Calculated properties

Calculations on yttrium gold selenide (YAuSe2) (R-3m) with MACE-MPA-0 (machine-learned potential) yield a volume of 31 Å³/atom.

Calculations on sodium niobium oxide (NaNbO2) (P6_3/mmc) with DFT (r2SCAN) yield a formation energy of -2.5 eV/atom.

Calculations on Be2Cu (Fd-3m) with hybrid DFT (HSE06) yield a calculated band gap of 0.0 eV.

With DFT (r2SCAN), we obtain for InGaNBi (P3m1) a volume of 24 Å³/atom.

With rVV10, we obtain for strontium bismuth oxide (SrBi2O4) (C2/m) (+1% uniaxial strain along [001]) a volume of 19 Å³/atom.

With hybrid DFT (HSE06), we obtain for beryllium manganese telluride (BeMn3Te4) (Cm) a calculated band gap of 2.7 eV.

Calculations on AgNaRb2S4Ti (C222) with MACE-MPA-0+D3(BJ) (machine-learned potential) yield a shear modulus (Hill average) of 10.16 GPa, a Young's modulus (Hill average) of 26.59 GPa, a Poisson's ratio (Hill average) of 0.308, a longitudinal speed of sound in a polycrystal of 3.387 km/s, a transverse speed of sound in a polycrystal of 1.782 km/s and an elastic Debye temperature of 196.4 K.

Calculations on GeSi2 (Imma) (-1% uniaxial strain along [010]) with GFN1-xTB (tight binding) yield a volume of 23 Å³/atom.

With DFT (PBEsol), we obtain for rubidium tantalum fluoride (RbTaF6) (Fm-3m) (-1% uniaxial strain along [001]) a static dielectric constant of 4.

With MACE-MPA-0 (machine-learned potential), we obtain for ordered HgS0.25Se0.75 (R3m) (on the lattice of Cd4SSe3) (remark: without LO-TO splitting) a highest zone-center phonon frequency of 233 cm-1.

Calculations on Y2LuAlO (P4/mmm) with DFT (PBEsol) yield a volume of 20 Å³/atom.

Calculations on Co3CuAl2 intermetallic (P4mm) (+3% biaxial strain in the (001) plane, other dimensions held) with MACE-MPA-0 (machine-learned potential) yield an energy relative to the unstrained cell of 19.16 meV/atom and a mean in-plane stress, positive in tension of 8.183 GPa.